Simulation summary

DFT (PBEsol) gives Li4Ag4SeS3 [Cm, monoclinic] an average electron effective mass of 0.23 m₀.
TASK predicts that KCa2InCl6 [R3, rhombohedral] has an average electron effective mass of 0.91 m₀.
r2SCAN meta-GGA predicts that PbTi2O5 [Pmmn, orthorhombic] (remark: doubtful) has an average electron effective mass of 1.48 m₀.
MS2 predicts that ZrAuAl [F-43m] has an average electron effective mass of 0.30 m₀.
r2SCAN meta-GGA gives CsKMg2Sb2 [P4mm, tetragonal] an average electron effective mass of 0.30 m₀.
DFT (PBEsol) predicts that Sr2Ca2Zn2BiAs3 [Cm, monoclinic] (remark: doubtful: the gap is so narrow that the bands may be inverted) has an average electron effective mass of 0.29 m₀.
r2SCAN meta-GGA predicts that NaRhTe2 [R-3m, rhombohedral] (remark: doubtful) has an average electron effective mass of 0.41 m₀.
r2SCAN meta-GGA predicts that Sr2AuAs [R-3m, rhombohedral] has an average electron effective mass of 0.24 m₀.
mBJ predicts that Ga2Al3P3As2 [Imm2] (remark: doubtful) has an average electron effective mass of 0.41 m₀.
r2SCAN meta-GGA predicts that Ba2Mg2O2SeTe [P3m1] has an average electron effective mass of 0.29 m₀.
TASK gives Cd2SnSiSb4 [I-4, tetragonal] an average electron effective mass of 0.04 m₀.
MS-B86bl gives CsYSSe [R3m, rhombohedral] an average electron effective mass of 0.59 m₀.